First-principles data

| formula | symmetry | system | theory | remark | ¹⁷⁷Hf HFC principal value A_ii (lowest in magnitude) [MHz] | intermediate-magnitude principal value of the ¹⁷⁷Hf hyperfine tensor [MHz] | hafnium-177 hyperfine interaction tensor eigenvalue farthest from zero [MHz] |
|---|---|---|---|---|---|---|---|
| monoclinic HfO2 | P21/c | interstitial Ir, charge +2, spin 1/2, about Ci symmetry, nucleus: Hf with 7 O at 2.04 to 2.23 Å, 7.03 Å from the atom with the most spin, mean of 2 alike | HSE | hardly checked against measurements for such a metal; the isotropic part lacks core polarization | 1.92 | 1.97 | 2.29 |